DFT results

- SrCa2YPd in P4/mmm, Sr_{i}^0, 30-site supercell: WC DOS near EF (about ±0.4 eV) 1.034 states/eV per atom
- Bi3Se3O in P6_3/m, V_{Se}^0, 28-site supercell: LDA DOS near EF (about ±0.4 eV) 0.282 states/eV per atom